Calculated properties

Within DFT-r2SCAN, La₆Zn₇ (R-3m, no. 166) is found to have an average net Bader charge per La atom of 0.75 e and an average net Bader charge per Zn atom of -0.65 e.
Within DFT-r2SCAN, Y₃Zn₇Ga₄ (C2/m, no. 12) is found to have an average net Bader charge per Y atom of 1.62 e, an average net Bader charge per Zn atom of -0.32 e and an average net Bader charge per Ga atom of -0.66 e.